Computed values

- elementary step SiH₂OCH(CH₂N(CH₃)₂)(CH₃)* → SiHOCH(CH₂N(CH₃)₂)(CH₃)* + H* on the (111) surface of nickel: harmonic transition-state theory on r²SCAN+rVV10//rev-vdW-DF2 (remark: the same calculation in rev-vdW-DF2 missed its lab check on barriers) log₁₀(k_−1/s⁻¹), reverse step, per site with θ = 1 for each reacting adsorbate, T = 300 °C 10.3
- Si₂V [P6₂22], unsupported (0001) film with a thickness of 0.63 nm, made, 3 monolayers: PBEsol on rescaled r²SCAN geometries maximum atomic magnetic moment 1.09 μ_B, minimum local magnetic moment (negative if antiparallel to the largest) -0.01 μ_B, Σμ_i over all atoms in the 9-atom cell 2.38 μ_B